First-principles data

Within r2SCAN+rVV10, the Sc$_3$SiTe$_2$(01-12) surface (space group P-3m1) is found to have a surface energy γ of 0.75 J/m².
the NiAs-type PtSn(11-20) surface was studied in RPBE, where its surface energy γ equals 0.83 J/m².
The (012) surface plane of Ni-Pd-Sn compound Ni$_3$PdSn$_4$ (space group P2$_1$/m) (spin-unpolarized) was studied in DFT-r2SCAN, where its surface energy γ equals 1.16 J/m².
Within r2SCAN+rVV10, the Hg$_2$Sb$_2$O$_7$ pyrochlore(110) surface (remark: may be polar) is found to have a surface energy γ of 1.74 J/m².
Within DFT-r2SCAN, the (131) surface plane of Y-Mg-Sn compound Y$_6$Mg$_5$Sn (space group Cmmm) is found to have a surface energy γ of 1.13 J/m².
Within DFT-r2SCAN, the (01-12) surface of BaGdO3 (space group R-3c) is found to have a surface energy γ of 0.63 J/m².
Within DFT-r2SCAN, the (111) surface of VMnCoGa (space group P-43m) is found to have a surface energy γ of 2.21 J/m².
the NiAs-type NiBi(21-30) surface (spin-unpolarized) was studied in DFT-r2SCAN, where its surface energy γ equals 0.71 J/m².
Within RPBE, the (101) surface plane of Li-Ni-Cu compound LiNi$_4$Cu$_7$ (space group P-1) (spin-unpolarized) is found to have a surface energy γ of 1.27 J/m².
the Ti$_2$GeO$_6$(0001) surface (space group P-31m) was studied in r2SCAN+U+rVV10, where its surface energy γ equals 1.08 J/m².
Within DFT-r2SCAN, the (001) surface of MgGeP2 (space group I-42d) is found to have a surface energy γ of 0.96 J/m².
The (011) surface plane of rubidium silver selenide (RbAgSe$_4$) (space group P2$_1$2$_1$2$_1$) was studied in r2SCAN+rVV10, where its surface energy γ equals 0.27 J/m².
Within DFT-r2SCAN, the orthorhombic PtSi(101) surface (space group Pnma) is found to have a surface energy γ of 1.39 J/m².
The (100) surface plane of Ta-Ni-Cu compound Ta$_4$Ni$_9$Cu$_3$ (space group Pmm2) (spin-unpolarized) was studied in DFT-r2SCAN, where its surface energy γ equals 2.39 J/m².
The (010) surface plane of strontium phosphide (Sr$_5$P$_8$) (space group C2/m) was studied in DFT-r2SCAN, where its surface energy γ equals 0.65 J/m².
The (110) surface of Sc3CoC4 (space group Immm) was studied in DFT-r2SCAN, where its surface energy γ equals 1.88 J/m².
The (102) surface plane of Ir-Ga compound IrGa$_3$ (space group P4$_2$/n) was studied in DFT-r2SCAN (remark: perhaps lowered by a distortion), where its surface energy γ equals 1.24 J/m².
Within DFT-r2SCAN, the CdBeSi$_2$N$_4$(100) surface (space group I-4) is found to have a surface energy γ of 2.33 J/m².
Within DFT-r2SCAN, the (211) surface of AgCd (space group Pm-3m) (remark: perhaps lowered by a distortion) is found to have a surface energy γ of 0.84 J/m².
Within DFT-r2SCAN, the (221) surface of BeSnAsP (space group Cc) is found to have a surface energy γ of 0.94 J/m².
Within DFT-r2SCAN, the (210) surface plane of Mn-Al compound Mn$_3$Al (space group Fm-3m) is found to have a surface energy γ of 1.75 J/m².
the Cu$_2$In$_2$TeS$_3$(001) surface (space group C2) was studied in r2SCAN+rVV10, where its surface energy γ equals 0.58 J/m².
Within DFT-r2SCAN, the (100) surface of Rh4Al13 (space group C2/m) is found to have a surface energy γ of 1.35 J/m².
The (11-20) surface plane of Sc-Tl-Al compound Sc$_4$TlAl (space group P-6m2) was studied in DFT-r2SCAN, where its surface energy γ equals 1.19 J/m².
the Mg$_4$TeSe$_2$S(114) surface (space group P-4m2) was studied in DFT-r2SCAN, where its surface energy γ equals 0.49 J/m².
Within DFT-r2SCAN, the (001) surface plane of silver magnesium tin sulfide (Ag$_2$MgSnS$_4$) (space group I-42m) is found to have a surface energy γ of 0.32 J/m².
Within r2SCAN+rVV10, the (10-17) surface of NaScSe2 (space group R-3m) is found to have a surface energy γ of 0.59 J/m².
The (40-1) surface plane of strontium iron oxide (Sr$_5$Fe$_5$O$_{14}$) (space group C2/m) was studied in DFT-r2SCAN, where its surface energy γ equals 1.12 J/m².
the InSbSe(101) surface (space group Pm) was studied in DFT-r2SCAN (remark: may be polar), where its surface energy γ equals 0.32 J/m².
the ThCoBC(111) surface (space group P4/nmm) (spin-unpolarized) was studied in DFT-r2SCAN, where its surface energy γ equals 1.65 J/m².
Within DFT-r2SCAN, the (013) surface plane of erbium scandium palladium telluride (Er$_5$Sc$_2$Pd$_2$Te$_2$) (space group Imm2) is found to have a surface energy γ of 0.97 J/m².
Within r2SCAN+D4, the Sb$_3$AsTe$_6$(20-5) surface (space group P2$_1$/m) (remark: may be polar) is found to have a surface energy γ of 0.18 J/m².